* MnO3Te (space group No. 62): PBEsol+DMFT at 600 K with no U on the anions photon energy at α = 5 × 10⁴ cm⁻¹ for an insulator in DMFT 3.0 eV, DMFT absorption coefficient at 633 nm 0.0 per μm, DMFT reflectance at 633 nm 17 %, calculated paramagnetic bandgap Eg in the dynamical mean-field theory optics calculation 2.8 eV, α_sol (200 nm insulator film, DMFT) 6 %
* Ba5O13V3 (space group No. 176): DFT (r2SCAN) site magnetic moment (max.) 0.91 μB, magnetization 0.00 T, energetic preference for ferromagnetism over the lowest-lying alternative ordering -3 meV per magnetic atom
* Cd2CuGaTe4 (space group No. 82), wavelength: 470, thickness: 500, diameter: 20, bias: 1.2, gap: HSE06, bands: semilocal: HSE06, with r2SCAN's spin-orbit correction calculated energy gap of the photodiode's absorbing layer 1.07 eV
* Cu2MgSe4Si (space group No. 31): AMSET without the carriers' screening of phonons (r2SCAN's bands fitted to HSE06's, with spin-orbit coupling) n-type carrier mobility at 600 K computed with AMSET 177 cm²/(V s), n-type PF_max at 600 K calculated with AMSET 5.8 μW/(cm K²), n-type Seebeck coefficient S (10¹⁹ cm⁻³, 600 K, AMSET) -181 μV K⁻¹, peak n-type ZT at 600 K with an assumed lattice thermal conductivity 0.29, AMSET-calculated n-type mobility at 600 K along the axis with the second-highest mobility 183 cm²/(V s), intrinsic electron–polar-phonon scattering rate at 600 K 44.5 per ps
* O8TiW2 (space group No. 15): hybrid DFT (HSE06) calculated band gap 3.86 eV
* alpha-Ga2O3 (space group No. 167): r2SCAN's bands fitted to HSE06's (with spin-orbit coupling) band gap used in the calculation (HSE06 with spin-orbit coupling) 4.64 eV
* AuTh3 (0 1 0) surface (space group No. 63): r2SCAN+rVV10 work function Φ 3.28 eV
* Lu7Ni2Te2 (space group Imm2): r2SCAN+rVV10 density 10.06 g/cm³, energy above the convex hull of competing phases -11 meV per atom, cohesive energy 4.98 eV/atom, total DOS at the Fermi energy 0.75 per eV per atom